DFT results

cleavage of CHNH* into CNH* and H* on Al/Cu-terminated η2-CuAl(001) (setting with b shortest and a longest) | r2SCAN+rVV10//rev-vdW-DF2 (remark: not checked against measurements) | ΔE_rxn (species adsorbed separately): 1.27 eV
amorphous-phase WO₃, reaction W-O + HF → W-F + H-O of one molecule with one W-O bond, at one typical W–O bond of length 1.69 Å, with 6 O on the attacked W and 1 W on the leaving O | PBE0-D3(BJ) on r2SCAN+rVV10 geometries (remark: the same calculation in r2SCAN+rVV10 missed its lab check on reaction energies; a learned potential made the glass; its cells are open ones, with large voids; the search is unsure in glasses with a metal; the attacked bond doesn't fully break) | ΔE_rxn (vs. free molecule + empty glass, negative = favourable): 0.01 eV